Q: What does PBE0-D3(BJ)//ωB97X-D3(BJ) give for the gas-phase dissociation Sb(SiMe3)Cl2 → SbCl2 + SiMe3 (remark: not checked against measurements)?
A: The energy required to break the bond at T = 0 K is 2.53 eV.

Task: estimate the CCSD(T)//ωB97X-D3(BJ) result for the gas-phase dissociation CrO2Et2 → Cr(O)Et2 + O (remark: not checked against measurements; some of this molecule's thresholds have a large triples correction).
Answer: energy required to break the bond at T = 0 K 5.77 eV

Q: What does ωB97M-V//ωB97X-D3(BJ) give for the gas-phase dissociation SeH(NHtBu) → Se(NHtBu) + H (remark: not checked against measurements)?
A: The energy required to break the bond at T = 0 K is 2.71 eV.

Task: estimate the r2SCAN-D4//ωB97X-D3(BJ) result for the gas-phase dissociation IrCp(vtms) → IrCp + SiMe3(vinyl) (vtms: vinyltrimethylsilane) (remark: not checked against measurements).
Answer: energy required to break the bond at T = 0 K 3.47 eV

Q: What does r2SCAN-D4//ωB97X-D3(BJ) give for the gas-phase dissociation CoF(iPr-amd) → CoF + iPr-amd (iPr-amd: N,N'-diisopropylacetamidinato) (remark: not checked against measurements; a ground state's spin is unsure)?
A: The energy required to break the bond at T = 0 K is 4.01 eV.

Task: estimate the ωB97M-V//ωB97X-D3(BJ) result for the gas-phase dissociation RuH(iPr-amd)(CO)2 → RuH(CO)2 + iPr-amd (iPr-amd: N,N'-diisopropylacetamidinato) (remark: not checked against measurements).
Answer: energy required to break the bond at T = 0 K 4.14 eV

Task: estimate the r2SCAN-D4//ωB97X-D3(BJ) result for the gas-phase dissociation CoCp(CO)(CNMe) → CoCp(CNMe) + CO (CNMe: methyl isocyanide) (remark: not checked against measurements).
Answer: energy required to break the bond at T = 0 K 1.95 eV

Q: What does CCSD(T)//ωB97X-D3(BJ) give for the dissociation of gaseous Co(SiCl3)(CO) into Co(CO) and SiCl3 (remark: not checked against measurements)?
A: The energy required to break the bond at T = 0 K is 3.00 eV.